With PBEsol ΔSCF on r2SCAN+rVV10 geometries, we obtain for a Mo atom (in F4Mo; bonded to 4 F, and to Mo of the surface) of reacted MoF6 (split into F4Mo (on Mo) and 2 × F (on Mo)) on adsorbate-free Mo (110) facet (coverage 0.89 per nm²) (remark: its lab check passed, but had no case like this; other products may be lower; less sure for a transition metal in a compound) a core-level Mo 3d5/2 binding energy (from the Fermi level, calibrated to one measured line) of 228.90 eV and a core-level Mo 3d5/2 binding-energy shift (relative to the substrate's own line) of 1.00 eV.